VNb3Ta4 in P4/mmm, point defect Va_Nb^0 (14-fold site), relative to the pure elements, supercell of 32 atoms; GGA-PBEsol; formation enthalpy: 3.08 eV
Sn3Y2La3 in P6_3/mcm, point defect Vac_La^0, relative to the pure elements, supercell of 32 atoms; GGA-PBEsol; formation enthalpy: 2.63 eV
TiMo3Ge7Si in Pm, neutral Ti-on-Mo antisite (site 3 of 3), 24-atom cell, from the pure elements; LDA; formation enthalpy: -0.29 eV
Hf2S3 in R-3, point defect Vac_Hf^0 (site 1 of 3), S-rich case, periodic cell with 30 atoms; HSE (remark: doubtful: it includes the strain energy of another functional's geometry); formation enthalpy: -3.28 eV
Sn2Si6C5Ge3 in Pm, point defect Vac_Ge^0 (site 3 of 3), relative to the pure elements, supercell of 32 atoms; PET-MAD-S 1.6 (machine-learned potential); formation enthalpy: 1.41 eV
HfMnAs2O8 in I-4m2, point defect Vac_O^0 (2-fold site), relative to the pure elements, supercell of 36 atoms; r²SCAN (remark: not the ground state); formation enthalpy: 2.56 eV
TaZr2Se5Te in P1, point defect Vac_Ta^0, relative to the pure elements, supercell of 36 atoms; HSE06+D3(BJ) (remark: doubtful: it includes the strain energy of another functional's geometry); formation enthalpy: 2.98 eV
ZnTiSc2N in P4/mmm, point defect H_i^0, relative to the pure elements, supercell of 30 atoms; HSE (remark: doubtful: it includes the strain energy of another functional's geometry); formation enthalpy: -0.32 eV
Sn2Cd3MgO6 in Pm, point defect Cd_Sn^0 (site 2 of 2), relative to the pure elements, supercell of 24 atoms; LDA (remark: doubtful: it includes the strain energy of another functional's geometry); formation enthalpy: 1.74 eV
ZnCu7 in Fm-3m, point defect Vac_Cu^0 (next to 12 Cu), Cu-rich case, periodic cell with 32 atoms; r2SCAN+D3(BJ)-ATM; formation enthalpy: 1.21 eV
B4P2AsSb in R3m, point defect Vac_As^0, relative to the pure elements, supercell of 72 atoms; HSE (remark: doubtful: it includes the strain energy of another functional's geometry); formation enthalpy: 6.21 eV
Mo3VTe8 in Imm2, neutral Mo vacancy (site 2 of 2), 24-atom cell, from the pure elements; PET-OMat-S (machine-learned potential) (remark: doubtful: it includes the strain energy of another functional's geometry); formation enthalpy: 2.40 eV
Hf5Sc3N8 in R-3m, point defect Vac_N^0 (next to 4 Hf and 2 Sc), relative to the pure elements, supercell of 32 atoms; GGA-PBEsol; formation enthalpy: 3.78 eV
ZnIr2Mg3Si2 in P3m1, point defect Vac_Ir^0 (site 2 of 2), relative to the pure elements, supercell of 32 atoms; TM (remark: doubtful: it includes the strain energy of another functional's geometry); formation enthalpy: 3.46 eV
AgYSrSe3 in P2_1/m, point defect Ag_Sr^0, relative to the pure elements, supercell of 24 atoms; r²SCAN; formation enthalpy: 5.31 eV
Cs2IrF6 (caesium hexafluoroiridate(IV)) in Fm-3m, point defect Vac_Cs^0, relative to the pure elements, supercell of 36 atoms; r²SCAN (remark: doubtful: the reference from which the result counts may be unsound); formation enthalpy: 4.40 eV
InSc2N in R-3m, point defect Vac_Sc^0, relative to the pure elements, supercell of 28 atoms; GGA-PBEsol; formation enthalpy: 3.62 eV
SbS in P-3m1, neutral Sb-on-S antisite (site 3 of 3), 36-atom cell, Sb-rich; r2SCAN+D4 (remark: doubtful: it includes the strain energy of another functional's geometry); formation enthalpy: 1.09 eV
Ti3HfC2 in P6_3/mmc, point defect Ti_Hf^0, relative to the pure elements, supercell of 48 atoms; PET-OMAD-S (machine-learned potential); formation enthalpy: 0.09 eV
Ru3TaB in Pm-3m, point defect Vac_Ta^0, relative to the pure elements, supercell of 35 atoms; GGA-PBEsol; formation enthalpy: 4.98 eV
Ni2ScSi in P6_3/mmc, point defect Vac_Ni^0, relative to the pure elements, supercell of 32 atoms; LDA (remark: doubtful: it includes the strain energy of another functional's geometry); formation enthalpy: 1.80 eV
theta-aluminium oxide, point defect Vac_Al^0 (4-fold site), O-rich case, periodic cell with 30 atoms; r²SCAN (remark: doubtful); formation enthalpy: 4.35 eV
Al3B5N5P3 in Cm, point defect B_i^0, relative to the pure elements, supercell of 32 atoms; vdW-DF-cx (remark: doubtful: it includes the strain energy of another functional's geometry); formation enthalpy: 1.29 eV
ZrAg2In in Fm-3m, neutral Zr vacancy, 32-atom cell, from the pure elements; PET-OMat-S (machine-learned potential); formation enthalpy: 0.52 eV